Computed values

## transition-state structure for O diffusing into TiSi(210) (Si/Ti termination), axes b < c < a, the most weakly bound atom of an adsorbed layer of 10.3 O atoms/nm² (10 per cell), with the others left on the surface, between its most stable site on the surface and that up to 2.15 Å deep
rev-vdW-DF2 results
vibrational wavenumber of O in the frozen host (lower of two modes normal to the path): 301 cm^-1
frequency ν of the stiffer of the two O vibrations perpendicular to the diffusion path, host held fixed: 591 cm^-1

## interstitial O beneath the Si-terminated C49-TiSi2(021) surface, axes a < c < b, the most weakly bound atom of an adsorbed layer of 4.9 O atoms/nm² (4 per cell), with the others left on the surface, most stable site 2.37 to 4.73 Å deep
rev-vdW-DF2 results
remark: the real surface would probably be partly covered by its own adatoms
lowest of the three vibrational frequencies of O (host atoms fixed): 433 cm^-1
frequency ν of the second stiffest of the three localized O modes with the host held fixed: 488 cm^-1
highest of the three vibrational frequencies of O (host atoms fixed): 673 cm^-1